Simulation summary

According to PET-MAD-S 1.6 (machine-learned potential), Al1 Ga2 In2 Sb5 (No. 160) has a bulk modulus B<sub>0</sub> of 46 GPa.
According to GFN1-xTB (tight binding), Al1 Ga5 N6 (No. 146) has a bulk modulus B<sub>0</sub> of 98 GPa.